Ca2ZnSn (space group Fm-3m) (on the lattice of Ca2HgSn) was studied in PBEsol, where its optical reflectivity at a wavelength of 589 nm equals 51.78 %, its real part of the complex refractive index at 589 nm equals 2.543, its extinction coefficient at 589 nm equals 2.923, its real part of the complex refractive index at 193 nm equals 0.720 and its extinction coefficient at 193 nm equals 1.346.
Within r2SCAN, Ti2WMoCo8 (space group P3m1) (under 3 GPa pressure) is found to have a density of states within about 0.4 eV of the Fermi energy of 1.076 states/eV per atom, a DOS spin polarization near EF of -31.57 % and a largest atomic spin magnetic moment of 1.624 Bohr magnetons.